Calculations on Li2MgCdAs2 (P-4m2) with MACE-MPA-0 (machine-learned potential) yield a formation energy of -0.61 eV/atom.